First-principles data

crystal, symmetry, theory, result
ordered In0.8Al0.2As, No. 8, PET-OMat-S (machine-learned potential), shear modulus (Hill average) 27.87 GPa; Young's modulus (Hill average) 70.80 GPa; Poisson's ratio (Hill average) 0.270; Vickers hardness (empirical estimate) 4.208 GPa; longitudinal speed of sound in a polycrystal 4.185 km/s; transverse speed of sound in a polycrystal 2.348 km/s
GdLi2Au3, P4/mmm, SevenNet-l3i5 (machine-learned potential), shear modulus (Hill average) 19.24 GPa; Young's modulus (Hill average) 51.96 GPa; elastic constant C11 63.72 GPa; elastic constant C12 43.36 GPa; elastic constant C13 59.11 GPa; elastic constant C33 115.6 GPa
Be3ZnS3Te, No. 6, MACE-MPA-0 (machine-learned potential), shear modulus (Hill average) 32.80 GPa; Young's modulus (Hill average) 83.35 GPa; Poisson's ratio (Hill average) 0.271; longitudinal speed of sound in a polycrystal 5.350 km/s; transverse speed of sound in a polycrystal 3.001 km/s; elastic Debye temperature 379.3 K
Ta4Mo3, No. 12, MACE-MPA-0 (machine-learned potential), shear modulus (Hill average) 85.66 GPa; Young's modulus (Hill average) 232.2 GPa; Poisson's ratio (Hill average) 0.356; longitudinal speed of sound in a polycrystal 5.202 km/s; transverse speed of sound in a polycrystal 2.463 km/s; elastic Debye temperature 320.9 K